Computed values

Within a mean-field microkinetic model on RPBE//rev-vdW-DF2 (worse than guessing on published processes), thermal ALD of Ir on Ir(100) from IrF6, then Si2H6 (doses: 10 Pa for 2 s then 100 Pa for 10 s, with 5 s purges) (remark: this model missed its lab check; some by-products' volatility is assumed; no growth of Ir, with solid IrSi favoured; that may be false, as this functional puts deposition too far uphill) is found to have a net Ir growth per cycle (200 °C) of 0.018 atoms/nm².